[DD-RSH-CAM] trigonal AuScSe2 [P3m1, #156]: calculated band gap = 1.68 eV